Calculated properties

α-quartz SiO2(10-10) with 7.6 vicinal silanols per nm², after replacing 5.3 OH per nm² by F, reaction OH(surface) + 1/2 F2(g) → F(surface) + 1/2 O2(g) + 1/2 H2(g), 1.31 nm² cell
functional: RPBE//r²SCAN+rVV10
remark: not checked against measurements
mean reaction energy (from zero up to this coverage): -0.61 eV

initially bare InP(110), after adsorbing 10.9 Br per nm², reaction HBr(g) → Br(surface) + 1/2 H2(g), 1.47 nm² cell
functional: r²SCAN+rVV10
remark: this method missed its lab check on metals; a rebuilt layer, which a real surface needn't reach
mean reaction energy (from zero up to this coverage): -0.91 eV

fluorinated MgO(111) (13.1 nm⁻² bridging F) after adsorption of 1.1 nm⁻² HF, reaction HF(g) → HF(surface, split or whole), 0.92 nm² cell
functional: rev-vdW-DF2//r²SCAN+rVV10
remark: not checked against measurements
mean reaction energy (from zero up to this coverage): -0.13 eV

initially unpassivated copper (100) surface with sulfur adsorbed to an areal density of 15.8 atoms/nm², reaction 1/2 S2(g) → S(surface), 1.01 nm² cell
functional: rev-vdW-DF2//r²SCAN+rVV10
remark: r2SCAN+rVV10 missed its lab check; a rebuilt layer, which a real surface needn't reach
mean reaction energy (from zero up to this coverage): -1.53 eV
mean reaction energy (from 11.8 per nm² up to this coverage): -1.12 eV

initially bare Ru(10-10), after adsorbing 26.2 H per nm², reaction H(g) → H(surface), 0.92 nm² cell
functional: r²SCAN+rVV10
remark: this method missed its lab check; r2SCAN+rVV10's magnetism here may be an artefact
mean reaction energy (from zero up to this coverage): -2.71 eV

initially bare Si-Co-Si-trilayer-terminated CoSi₂(111) after adsorption of 16.4 Cl per nm², reaction Cl(g) → Cl(surface), 1.10 nm² cell
functional: rev-vdW-DF2//r²SCAN+rVV10
remark: not checked against measurements; a rebuilt layer, which a real surface needn't reach; r2SCAN+rVV10's magnetism here may be an artefact
mean reaction energy (from zero up to this coverage): -2.94 eV

O/GaAs(110) with 0.7 O atoms nm⁻² adsorbed on the originally clean surface, reaction 1/2 O2(g) → O(surface), 1.35 nm² cell
functional: rev-vdW-DF2//r²SCAN+rVV10
remark: r2SCAN+rVV10 missed its lab check on metals; a rebuilt layer, which a real surface needn't reach
mean reaction energy (from zero up to this coverage): -2.00 eV

initially bare monoclinic WO3(001), after replacing 5.5 O per nm² by 2 F each, reaction O(surface) + F2(g) → 2 F(surface) + 1/2 O2(g), 1.08 nm² cell
functional: RPBE//r²SCAN+rVV10
remark: not checked against measurements; a rebuilt layer, which a real surface needn't reach
mean reaction energy (from zero up to this coverage): -3.21 eV